According to harmonic transition-state theory on rev-vdW-DF2, the reaction Ir(hfac)(CO)2* → Ir(CO)2* + hfac* on Ir(111) precovered with 1.2 hfac per nm² (1.61 nm² cell, hfac: hexafluoroacetylacetonate) (remark: this method missed its lab check on clean surfaces' barriers; the barrier may be too high, as the path starts above the reactants' lowest state; DFT didn't follow the whole path; may be too fast, as any rise to the separated fragments isn't counted) has a log10 k_f(200 °C) in s⁻¹ of -2.1, a log10 k_f(300 °C) in s⁻¹ of 0.3, a log10 k_f(400 °C) in s⁻¹ of 2.0 and a log10 of the reactive sticking coefficient at 300 °C, neglecting site blocking by the layer of 0.0.